DFT results

With PET-OMAD-S (machine-learned potential), we obtain for Au2Cd [Immm] a bulk modulus B$_0$ of 123 GPa. Calculations on IrPt$_3$Rh$_4$ [R-3m, rhombohedral] with MACE-MPA-0 (machine-learned potential) yield a bulk modulus B$_0$ of 281 GPa.